Simulation summary

| Crystal | Case | Functional | Remark | Result |
|---|---|---|---|---|
| amorphous Al2O3 with 7.2×10¹⁴ OH/cm² | MoCl5 adsorbed on a full inhibitor layer of butylsilane (bound by SiH3(nBu) + H* → SiC4H11* + H2; 2.7 per nm²), less one molecule per cell,, 1.11 nm² cell | HSE06-D3(BJ)//r²SCAN+rVV10 | not checked against measurements; one patch of a glass that a learned potential made; the slab has a lower form | molecular adsorption energy (negative if bound) -1.44 eV |
| a-SiO2/a-InGaZnO4 stack (model 2) | Si atom (bonded to 3 O at 1.62 to 1.64 Å and 1 Si at 2.49 Å; 1.5 Å from the defect's centre; 4.9 Å into the amorphous SiO2 from the interface) at an O vacancy (charge 0; 4.4 Å into the amorphous SiO2 from the interface) in a stack | PBEsol ΔSCF on HSE06 geometries | atoms' shifts narrowly missed their lab check; one small model of the interface; the frozen core made Si's shifts 12% too large in test molecules | Si 2p binding energy shift relative to the average inside the defect-free amorphous SiO2 -0.63 eV; initial-state term of the Si 2p XPS chemical shift, measured from the mean peak position within the amorphous SiO2 layer of the model without the defect -0.04 eV; Si 2p final-state shift, referenced to the mean peak position in the interior of the pristine amorphous SiO2 -0.59 eV |
| single Se atom on a freestanding h-BN monolayer with one B vacancy | at the transition state for passing through | r²SCAN+rVV10 | - | separation from the middle plane of the host sheet 0.07 Å; QTAIM charge of Se 0.82 e; magnetic moment in the PAW sphere of Se 0.07 μB; smallest separation between the guest selenium and any nitrogen atom of the host sheet 1.80 Å; largest shift in position of a sheet atom 1.39 Å; sheet deformation energy 1.46 eV |
| decomposition of surface-bound HCOOH to surface-bound COOH and H on Rh(111) with 9.9 coadsorbed CO per nm² | 1.01 nm² cell | harmonic transition-state theory on rev-vdW-DF2 | this method missed its lab check on clean surfaces' barriers | log10(k_f/s⁻¹) at 200 °C 0.4; log10(k_f/s⁻¹) at 300 °C 2.4; log10(k_f/s⁻¹) at 400 °C 3.9; log10 of the backward rate constant in site⁻¹ s⁻¹ at 300 °C and unit coverages 5.7; log10 of the unblocked reaction probability per gas-surface encounter at 300 °C (no blocking by the layer) -7.2 |